Computed values

According to r2SCAN+U, orthorhombic silver cobalt scandium fluoride (Ag₂CoScF₇) (Imma) (remark: has imaginary modes) has a min. phonon freq. (imag. as negative) of -32 cm-1, an upper limit of the phonon spectrum of 591 cm-1 and a highest long-wavelength LO phonon frequency ω_LO of 582 cm-1. According to r2SCAN meta-GGA, tetragonal TiPd₂ intermetallic (I4/mmm) (remark: has imaginary modes) has a min. phonon freq. (imag. as negative) of -12 cm-1 and an upper limit of the phonon spectrum of 295 cm-1. At the r2SCAN meta-GGA level, Sr2ZnTeO6 (C2/m) (remark: has imaginary modes) shows a min. phonon freq. (imag. as negative) of -45 cm-1, an upper limit of the phonon spectrum of 756 cm-1 and a highest long-wavelength LO phonon frequency ω_LO of 738 cm-1. At the r2SCAN meta-GGA level, orthorhombic La₂Rh₂Ga intermetallic (Cmce) (remark: has imaginary modes) shows a min. phonon freq. (imag. as negative) of -16 cm-1 and an upper limit of the phonon spectrum of 235 cm-1. According to r2SCAN meta-GGA, monoclinic Ca₄EuO(BO₃)₃ (Cm) (remark: has imaginary modes) has a min. phonon freq. (imag. as negative) of -28 cm-1, an upper limit of the phonon spectrum of 1359 cm-1 and a highest long-wavelength LO phonon frequency ω_LO of 1351 cm-1. According to r2SCAN+rVV10, orthorhombic tin sulfide (SnS) (Cmcm) (remark: has imaginary modes) has a min. phonon freq. (imag. as negative) of -50 cm-1, an upper limit of the phonon spectrum of 314 cm-1 and a highest long-wavelength LO phonon frequency ω_LO of 314 cm-1. According to r2SCAN meta-GGA, monoclinic calcium bismuth fluoride (CaBiF₅) (P2₁/c) (remark: has imaginary modes) has a min. phonon freq. (imag. as negative) of -25 cm-1, an upper limit of the phonon spectrum of 491 cm-1 and a highest long-wavelength LO phonon frequency ω_LO of 491 cm-1. According to r2SCAN meta-GGA, cubic lead gadolinium aluminum oxide (Pb₂GdAl₃O₈) (Pn-3m) (remark: has imaginary modes) has a min. phonon freq. (imag. as negative) of -37 cm-1 and an upper limit of the phonon spectrum of 997 cm-1.